{"formula": "O_i near SiO2 on polar-face 4H-SiC (model 3)", "case": "1.0 Å into the amorphous SiO2 from interface 1, the Si face, (0001), of 4H-SiC against SiO2, bonded to 2 Si at charge 0, bonded to 2 Si at charge -2", "xc": "HSE06", "remark": "one site in one model; the defect moves or rebonds away from this site", "integrated spin density in charge state -2 [μ_B]": 0.00, "shortest bond length of the O atom, to Si, charge state -2 [angstrom]": 1.638, "IAO partial charge on O (charge state -2) [e]": -0.90}
{"formula": "Nb", "sg": "Im-3m", "case": "free-standing (110) slab, 1.17 nm thick,, 5 atomic layers, with 6.4 O atoms/nm² adsorbed in an ordered layer on the top face, 300 K, current along [1-1-1], by projection on atomic spheres", "xc": "r2SCAN", "relative contribution of adsorbed oxygen to the ballistic conductance [%]": 1.3, "relative contribution of atomic layer 1 from the top to the ballistic conductance [%]": 17.5, "relative contribution of atomic layer 2 from the top to the ballistic conductance [%]": 18.6, "relative contribution of atomic layer 3 from the top to the ballistic conductance [%]": 21.6, "relative contribution of atomic layer 4 from the top to the ballistic conductance [%]": 18.4, "relative contribution of atomic layer 5 from the top to the ballistic conductance [%]": 22.7}
{"formula": "GaN", "case": "Mn_Ga–V_N center, charge +1, spin 2, about Cs symmetry, nucleus: Mn with 3 N at 1.92 to 1.93 Å, part of the defect and with the most spin", "xc": "r2SCAN on HSE06 geometries", "remark": "not checked against measurements; the sign means little, as η is near 1", "⁵⁵Mn quadrupole coupling constant CQ [MHz]": -67.9}
{"formula": "WSe2", "sg": "P6_3/mmc", "case": "2H polytype, in shear on (0001) along [2-1-10], other stresses relaxed", "xc": "optB88-vdW", "true shear stress at a shear strain of 1.4% [GPa]": 0.16, "true shear stress at a shear strain of 3.5% [GPa]": 0.39, "true shear stress at a shear strain of 5.2% [GPa]": 0.48, "true shear stress at a shear strain of 6.1% [GPa]": 0.50, "true shear stress at a shear strain of 7% [GPa]": 0.52, "true shear stress at a shear strain of 7.9% [GPa]": 0.50}
{"formula": "gaseous Hf(OMe)4(SMe2)", "case": "name: (dimethyl sulfide)tetramethoxohafnium", "xc": "G0W0@ωB97X-D3(BJ)//ωB97X-D3(BJ)", "remark": "not checked against measurements", "IE of occupied level 1, numbered from the top with degenerate levels merged [eV]": 9.2, "IE of occupied level 2, numbered from the top with degenerate levels merged [eV]": 9.7, "IE of occupied level 3, numbered from the top with degenerate levels merged [eV]": 9.8, "IE of occupied level 4, numbered from the top with degenerate levels merged [eV]": 10.1, "IE of occupied level 5, numbered from the top with degenerate levels merged [eV]": 10.4, "IE of occupied level 6, numbered from the top with degenerate levels merged [eV]": 10.7}
{"formula": "the reaction Rh(C2H4)2(Cp)* + O* → Rh(C2H4)2* + cyclo[CH(O)CHCHCHCH]* on Rh(111) precovered with 10.2 O per nm²", "case": "1.57 nm² cell", "xc": "optB88-vdW//rev-vdW-DF2", "remark": "the same calculation in rev-vdW-DF2 missed its lab check on clean surfaces' barriers; only an estimate, as no saddle converged; it binds differently on the clean surface; the clean surface's cell may differ in width; the clean surface's value is doubtful", "ΔETS relative to the clean surface (gas-phase reference for both) [eV]": 1.57}
{"formula": "F-exchanged Si(100)-(2×1):Br (one Br per dimer atom) with 1.7 Br per nm² converted to F", "case": "1.18 nm² cell", "xc": "rev-vdW-DF2//r2SCAN+rVV10", "remark": "r2SCAN+rVV10 missed its lab check on level shifts", "ΔE_vac vs. the unmodified surface (referenced to the potential deep in the slab) [eV]": 0.15}
{"formula": "amorphous InGaZnO4 cooled from the melt at 270 K/ps", "case": "In atom (bonded to 6 O; 2.21 Å from the defect) at an O vacancy with one H 4.0 Å away (charge +1; as H on metal; the missing O was bonded to 1 In and 2 Zn; the metals nearest to the vacant site are Zn at 1.8 Å, In at 2.2 Å, Zn at 2.3 Å, In at 2.8 Å and Ga at 3.1 Å)", "xc": "HSE06 on r2SCAN geometries", "remark": "such values missed their lab check, which had only other elements; a learned potential made the glass; includes a lasting rearrangement of the glass; the sign means little, as η is near 1", "¹¹⁵In C_Q [MHz]": -222}
{"formula": "GaAs", "sg": "F-43m", "case": "As-core undissociated 60° dislocation with Mn on the Ga site,, Burgers vector 1/2⟨110⟩, line along ⟨110⟩, glide plane (111), core structure: glide set, with a 5/7 ring and a single period, one defect per 16.0 Å of line", "xc": "HSE06 on r2SCAN geometries", "remark": "the same calculation in r2SCAN missed its lab check in Si; includes the potential of a charged line, which depends on the cell", "dislocation binding energy for a Fermi level 0.17 eV above the valence band maximum, positive if attractive [eV]": 1.19, "dislocation binding energy for a Fermi level 1.08 eV above the valence band maximum, positive if attractive [eV]": 0.61}
{"formula": "amorphous 1:1:2 indium-gallium-zinc oxide", "case": "O atom (of a hydroxyl; neighbours Zn at 2.04 Å (which has 4 O), Zn at 2.07 Å (4 O), In at 2.36 Å (5 O); H at 0.966 Å; 0.97 Å from the defect) at an O vacancy holding two H (charge +2; as one H on metal and a hydroxyl; the missing O was bonded to 1 In, 1 Ga and 2 Zn; nearest metals Zn at 2.0 Å, Zn at 2.0 Å, In at 2.2 Å, Ga at 2.4 Å and Zn at 3.4 Å)", "xc": "r2SCAN", "remark": "such values missed their lab check; a learned potential made the glass", "electric quadrupole coupling constant C_Q of the O-17 nucleus [MHz]": -6.77, "EFG tensor asymmetry": 0.26}
{"formula": "SiHCl3 on Si-terminated Mo3Si(110) with 5.9 I atoms per nm² preadsorbed", "case": "1.35 nm² cell", "xc": "r2SCAN+rVV10//rev-vdW-DF2", "remark": "the same calculation in rev-vdW-DF2 missed its lab check on clean surfaces; it binds differently on the clean surface", "shift in adsorption energy vs. the clean surface (positive if weaker) [eV]": 0.18}
{"formula": "amorphous 2:1:3 indium-gallium-zinc oxide", "case": "O atom (bonded to 2 In, 1 Ga and 1 Zn; 3.60 Å from the defect) at an O vacancy holding two H (charge 0; as two H on metals; the missing O was bonded to 4 In; nearest metals In at 2.2 Å, In at 2.3 Å, In at 2.4 Å, In at 2.8 Å and Zn at 3.0 Å)", "xc": "HSE06 on r2SCAN geometries", "remark": "such values missed their lab check; a learned potential made the glass", "electric quadrupole coupling constant C_Q of the O-17 nucleus [MHz]": -3.13}